DFT results

[BEEF-vdW on rev-vdW-DF2 geometries] bare Nb(110) surface, ordered monolayer of the phosphonic acid C6H7O3P (R-PO(OH)2 → RPO3H* + ½ H2, R = phenyl), packing density 5.21 molecules/nm², 2 per supercell (remark: not checked against measurements): work function of the uncoated surface = 4.68 eV
[optB88-vdW on rev-vdW-DF2 geometries] bare Pd(111), ordered monolayer of the thiol C4H10S (R-SH → RS* + ½ H2, R = butyl), 3.81 molecules per nm², 1 per cell (remark: not checked against measurements; r2SCAN+rVV10's magnetism here may be an artefact; noisy by about 0.05 eV): work function of the uncoated surface = 5.59 eV
[optB88-vdW on rev-vdW-DF2 geometries] pristine Ta-terminated θ-TaN (0001) surface, ordered monolayer of the amine C10H6F17N (R-NH2 → RNH2*, R = 1H,1H,2H,2H-perfluorodecyl), packing density 2.69 molecules/nm², 1 per supercell (remark: not checked against measurements; noisy by about 0.05 eV): work function of the uncoated surface = 5.27 eV
[optB88-vdW on rev-vdW-DF2 geometries] bare Ta(110) surface, ordered monolayer of the phosphonic acid C11H25O3P (R-PO(OH)2 → RPO3H* + ½ H2, R = undecyl), packing density 3.72 molecules/nm², 2 per supercell (remark: not checked against measurements; noisy by about 0.05 eV): work function of the uncoated surface = 4.98 eV
[rev-vdW-DF2] bare Mo(110) surface, ordered monolayer of C6H6O (R-OH → RO* + ½ H2, R = phenyl), packing density 3.58 molecules/nm², 1 per supercell (remark: not checked against measurements): work function of the uncoated surface = 4.85 eV
[rev-vdW-DF2] bare WC(0001), ending in W, ordered monolayer of the thiol C6H6S (R-SH → RS* + ½ H2, R = phenyl), 3.9 molecules per nm², 2 per cell (remark: not checked against measurements): work function of the uncoated surface = 5.12 eV
[optB88-vdW on rev-vdW-DF2 geometries] bare Ni(111) surface, ordered monolayer of the phosphonic acid C12H27O3P (R-PO(OH)2 → RPO3H* + ½ H2, R = dodecyl), packing density 3.21 molecules/nm², 1 per supercell (remark: not checked against measurements; noisy by about 0.05 eV): work function of the uncoated surface = 5.39 eV
[rev-vdW-DF2] bare Ir(111) surface, ordered monolayer of the carboxylic acid C7H5F9O2 (R-COOH → RCOO* + ½ H2, R = 1H,1H,2H,2H-perfluorohexyl), packing density 3.14 molecules/nm², 2 per supercell (remark: not checked against measurements): work function of the uncoated surface = 5.79 eV
[rev-vdW-DF2] bare Al(111) surface, ordered monolayer of the amine C10H6F17N (R-NH2 → RNH2*, R = 1H,1H,2H,2H-perfluorodecyl), packing density 3.63 molecules/nm², 1 per supercell (remark: not checked against measurements): work function of the uncoated surface = 4.27 eV
[optB88-vdW on rev-vdW-DF2 geometries] clean NiAl(110), ordered monolayer of the thiol C11H25NS (R-SH → RS* + ½ H2, R = 11-aminoundecyl), packing density 3.46 molecules/nm², 2 per supercell (remark: not checked against measurements; noisy by about 0.05 eV): work function of the uncoated surface = 4.90 eV
[optB88-vdW on rev-vdW-DF2 geometries] clean β-Mo2N (001) surface, ordered monolayer of the thiol C8H18S (R-SH → RS* + ½ H2, R = octyl), packing density 5.54 molecules/nm², 1 per supercell (remark: not checked against measurements; r2SCAN+rVV10's magnetism here may be an artefact; noisy by about 0.05 eV): work function of the uncoated surface = 4.15 eV
[optB88-vdW on rev-vdW-DF2 geometries] clean RuAl(110), ordered monolayer of the carboxylic acid C3H6O2 (R-COOH → RCOO* + ½ H2, R = ethyl), packing density 3.99 molecules/nm², 1 per supercell (remark: not checked against measurements; r2SCAN+rVV10's magnetism here may be an artefact; noisy by about 0.05 eV): work function of the uncoated surface = 4.92 eV
[BEEF-vdW on rev-vdW-DF2 geometries] bare Ag(111) surface, ordered monolayer of the thiol C12H23F3S (R-SH → RS* + ½ H2, R = 12,12,12-trifluorododecyl), packing density 4.63 molecules/nm², 1 per supercell (remark: not checked against measurements): work function of the uncoated surface = 4.65 eV
[r2SCAN+rVV10 on rev-vdW-DF2 geometries] bare Cu(100), ordered monolayer of the thiol C11H25NS (R-SH → RS* + ½ H2, R = 11-aminoundecyl), 3.94 molecules per nm², 1 per cell (remark: not checked against measurements): work function of the uncoated surface = 4.69 eV
[BEEF-vdW on rev-vdW-DF2 geometries] clean tetragonal W2N(001) with the β-Mo2N structure, ordered monolayer of the thiol C18H38S (R-SH → RS* + ½ H2, R = octadecyl), packing density 5.46 molecules/nm², 1 per supercell (remark: not checked against measurements): work function of the uncoated surface = 4.18 eV
[optB88-vdW on rev-vdW-DF2 geometries] bare Ru(10-10), ordered monolayer of the thiol C8H18S (R-SH → RS* + ½ H2, R = octyl), 3.49 molecules per nm², 2 per cell (remark: not checked against measurements; noisy by about 0.05 eV): work function of the uncoated surface = 5.04 eV